{"compound": "Mg-Ag-In compound MgAg2In2", "space_group": "P-3m1", "method": "r2SCAN meta-GGA", "electrons per atom (filled shells, Ag 4d)": 9.8, "band centre from the Fermi level (filled shells, Ag 4d) [eV]": -5.88, "electrons per atom (filled shells, In 5s)": 1.3, "band centre from the Fermi level (filled shells, In 5s) [eV]": -6.21, "electrons per atom (filled shells, In 5p)": 2.6, "band centre from the Fermi level (filled shells, In 5p) [eV]": -3.28}
{"compound": "Li3Sn2", "space_group": "P21/m", "method": "r2SCAN meta-GGA", "volume [Å³/atom]": 19.9}